Simulation summary

YLuNb₂O₈ in #5 was studied in LDA, where its hole mass (harmonic mean over directions) equals 1.803 m_e.
Within PET-MAD-S 1.6 (machine-learned potential), SrCaNCl in #186 (remark: without LO-TO splitting) is found to have a highest zone-center phonon of 485 cm-1.
Within HSEsol, Nb₄N₅ in #87 is found to have a density of states within about 0.2 eV of the Fermi level of 0.149 states/eV per atom.
Within PBEsol, Zr₄CP₃ in #221 is found to have a volume of 16.7 Å³/atom.
Within HSE06, Cd₃Mg₂S₄Te in #160 is found to have an electron effective mass of 0.20 m_e.
Within LDA, ordered Mg₀.₂₅Hg₀.₇₅O in #47 (remark: doubtful: it includes the strain energy of another functional's geometry) is found to have a formation energy of -1.18 eV/atom.
Within vdW-DF-cx, NaN₃ (sodium azide) in #140 is found to have an elastic constant C13 of 4.99 GPa, an elastic constant C33 of 53.44 GPa, an elastic constant C44 of 8.95 GPa, a Poisson's ratio (Hill average) of 0.261, a longitudinal speed of sound in a polycrystal of 5.130 km/s and a transverse speed of sound in a polycrystal of 2.918 km/s.
Within r2SCAN, BaSrHf2O6 in R3 (+1.5% shear strain between [0001] and [11-20]) is found to have a lowest optical phonon at the zone centre (negative if imaginary) of 103.2 cm⁻¹, a mean electronic relative permittivity of 3.733 and a long-wavelength refractive index (mean over directions) of 1.932.
La3Te2S in P-3m1 (at 2 GPa) was studied in PBEsol (remark: doubtful: two programs disagree under PBEsol), where its Drude plasma energy (mean over directions) equals 3.880 eV and its Drude plasma energy (along c) equals 4.085 eV.
Within PBEsol, Li2CdI4 in P-42m is found to have a hole mass (harmonic mean over directions) of 0.739 m_e, a shear modulus (Hill average) of 5.06 GPa, a Young's modulus (Hill average) of 13.31 GPa, an elastic constant C11 of 15.59 GPa and an elastic constant C12 of 8.38 GPa.
PdGeSe₄ in #10 was studied in rVV10, where its density of states within about 0.2 eV of the Fermi level equals 0.319 states/eV per atom, its shear modulus (Hill average) equals 15.34 GPa, its Young's modulus (Hill average) equals 40.86 GPa and its Poisson's ratio (Hill average) equals 0.332.
Rh₃IrAl₄ in #123 was studied in PBEsol, where its elastic constant C33 equals 348.9 GPa, its elastic constant C44 equals 124.7 GPa, its Poisson's ratio (Hill average) equals 0.281, its longitudinal speed of sound in a polycrystal equals 6.232 km/s, its transverse speed of sound in a polycrystal equals 3.442 km/s and its elastic Debye temperature equals 483.3 K.
Within r2SCAN+D3(BJ)-ATM+SOC, ZrTeHBr in R3m is found to have a formation energy of -1.21 eV/atom.
Within r2SCAN, MgNi₂B₂ in #139 is found to have a density of states within about 0.2 eV of the Fermi level of 0.512 states/eV per atom, a Drude plasma energy (mean over directions) of 5.483 eV, a Drude plasma energy (in the basal plane) of 5.238 eV, a Drude plasma energy (along c) of 5.943 eV, a resistivity times mean free path, ρλ (mean over directions) of 7.849 10⁻¹⁶ Ω m² and a resistivity times mean free path, ρλ (in the basal plane) of 8.102 10⁻¹⁶ Ω m².
Within HSE06, CaAu₂Si₂ in #139 (remark: without LO-TO splitting) is found to have a highest zone-center phonon of 457 cm-1.
Within PBEsol, Cr₂Pt in #227 is found to have a lowest optical phonon at the zone centre (negative if imaginary) of 113.7 cm⁻¹.